Simulation summary

ωB97M-V/SMD//B3LYP-D4 run on first transition state for Ga-O bond cleavage by Cl⁻ in the Ga2O3 cluster model Ga(OH)2(H2O)-OGa(OH)2(H2O) in water, 3 further explicit waters, etchant at 1 mol/L, a path on which the metal first binds the new group; at this point: Ga-Cl forms and H transfer finished: Wiberg bond index (WBI) for the Ga-O bond to the departing group = 0.44, intrinsic atomic orbital partial charge on the central gallium atom = 1.25 e, q_IAO(leaving O) = -0.82 e, WBI(Ga–Cl, forming) = 0.38
ωB97M-V/SMD//B3LYP-D4 run on the second transition state in the aqueous cleavage of the Ga-O bond of Ga(OH)2(H2O)-OIn(OH)2(H2O) (a cluster model of an oxide of In, Ga, Zn or Sn, such as IGZO or ITO) by HCl, 3 further explicit waters, etchant at 1 mol/L, its parts already together, a path on which the metal first binds the new group; at this point: Ga-O breaks finished: Wiberg bond index (WBI) for the Ga-O bond to the departing group = 0.09, intrinsic atomic orbital partial charge on the central gallium atom = 1.19 e, q_IAO(leaving O) = -0.94 e
ωB97M-V/SMD//B3LYP-D4 run on first transition state in the aqueous cleavage of the Ga-O bond of Ga(OH)2(H2O)-OSn(OH)3 (a cluster model of an oxide of In, Ga, Zn or Sn, such as IGZO or ITO) by F⁻, 3 further explicit waters, etchant at 1 mol/L, a path on which the metal first binds the new group; at this point: Ga-F forms and H transfer finished: Wiberg bond index (WBI) for the Ga-O bond to the departing group = 0.45, intrinsic atomic orbital partial charge on the central gallium atom = 1.33 e, q_IAO(leaving O) = -0.84 e, WBI(Ga–F, forming) = 0.15
ωB97M-V/SMD//B3LYP-D4 run on the transition state in the aqueous cleavage of the Ga-O bond of Ga(OH)2(H2O)-OGa(OH)2(H2O) (a cluster model of Ga2O3) by acid hydrolysis with H3O⁺, 3 further explicit waters, etchant at 1 mol/L, hydrolysis; at this point: Ga-O breaks finished: Wiberg bond index (WBI) for the Ga-O bond to the departing group = 0.10, intrinsic atomic orbital partial charge on the central gallium atom = 1.38 e, q_IAO(leaving O) = -0.88 e
ωB97M-V/SMD//B3LYP-D4 run on first intermediate in the aqueous cleavage of the Ga-O bond of Ga(OH)2(H2O)-OGa(OH)2(H2O) (a cluster model of Ga2O3) by two HF, 3 further explicit waters, etchant at 1 mol/L, its parts already together, a path on which the metal first binds the new group; at this point: with the bond whole and a new group other than water on the metal finished: Wiberg bond index (WBI) for the Ga-O bond to the departing group = 0.52, intrinsic atomic orbital partial charge on the central gallium atom = 1.43 e, q_IAO(leaving O) = -0.84 e, Wiberg index of the Ga–F bond just formed = 0.58
ωB97M-V/SMD//B3LYP-D4 run on the transition state in the aqueous cleavage of the Ga-O bond of GaF2(H2O)-OGa(OH)2(H2O) (a cluster model of Ga2O3) by water, 3 further explicit waters, in pure water, hydrolysis; at this point: Ga-O breaks finished: Wiberg bond index (WBI) for the Ga-O bond to the departing group = 0.08, intrinsic atomic orbital partial charge on the central gallium atom = 1.42 e, q_IAO(leaving O) = -0.85 e
ωB97M-V/SMD//B3LYP-D4 run on the second transition state in the aqueous cleavage of the Ga-O bond of GaF2(H2O)-OGa(OH)2(H2O) (a cluster model of Ga2O3) by HCl, 3 further explicit waters, etchant at 1 mol/L, its parts already together, a path on which the metal first binds the new group; at this point: Ga-O breaks finished: Wiberg bond index (WBI) for the Ga-O bond to the departing group = 0.14, intrinsic atomic orbital partial charge on the central gallium atom = 1.24 e, q_IAO(leaving O) = -0.86 e
ωB97M-V/SMD//B3LYP-D4 run on the intermediate in the aqueous cleavage of the Ga-O bond of [Ga(OH)3-OSi(OH)3]⁻ (a cluster model of a silicate of Ga) by HCl, 3 further explicit waters, etchant at 1 mol/L, its parts already together, a path on which the metal first binds the new group; at this point: with the bond whole and a new group other than water on the metal finished: Wiberg bond index (WBI) for the Ga-O bond to the departing group = 0.62, intrinsic atomic orbital partial charge on the central gallium atom = 1.21 e, q_IAO(leaving O) = -1.02 e, Wiberg index of the Ga–Cl bond just formed = 0.80
ωB97M-V/SMD//B3LYP-D4 run on the intermediate in the aqueous cleavage of the Ga-O bond of Ga(OH)2(H2O)-OZn(OH)(H2O)2 (a cluster model of an oxide of In, Ga, Zn or Sn, such as IGZO or ITO) by HF, 3 further explicit waters, etchant at 1 mol/L, a path on which the metal first binds the new group; at this point: with the bond whole and a new group other than water on the metal finished: Wiberg bond index (WBI) for the Ga-O bond to the departing group = 0.58, intrinsic atomic orbital partial charge on the central gallium atom = 1.42 e, q_IAO(leaving O) = -0.96 e, Wiberg index of the Ga–F bond just formed = 0.57
ωB97M-V/SMD//B3LYP-D4 run on second transition state for Ga–O bond breaking in Ga2O3 wet etching by aqueous Cl⁻ (cluster model Ga(OH)2(H2O)-OGa(OH)2(H2O)), 3 further explicit waters, etchant at 1 mol/L, a path on which the metal first binds the new group; at this point: Ga-O breaks finished: Wiberg bond index (WBI) for the Ga-O bond to the departing group = 0.14, intrinsic atomic orbital partial charge on the central gallium atom = 1.18 e, q_IAO(leaving O) = -0.88 e
ωB97M-V/SMD//B3LYP-D4 run on fourth transition state in the aqueous cleavage of the Ga-O bond of Ga(OH)2(H2O)-OSi(OH)3 (a cluster model of a silicate of Ga) by HF2⁻, 3 further explicit waters, etchant at 1 mol/L, a path on which the metal first binds the new group; at this point: Ga-O breaks finished: Wiberg bond index (WBI) for the Ga-O bond to the departing group = 0.06, intrinsic atomic orbital partial charge on the central gallium atom = 1.43 e, q_IAO(leaving O) = -0.92 e
ωB97M-V/SMD//B3LYP-D4 run on the third transition state in the aqueous cleavage of the Ga-O bond of Ga(OH)2(H2O)-OSi(OH)3 (a cluster model of a silicate of Ga) by HF with H3O⁺, 3 further explicit waters, etchant at 1 mol/L, its parts already together, a path on which the metal first binds the new group; at this point: Ga-O breaks finished: Wiberg bond index (WBI) for the Ga-O bond to the departing group = 0.14, intrinsic atomic orbital partial charge on the central gallium atom = 1.45 e, q_IAO(leaving O) = -0.88 e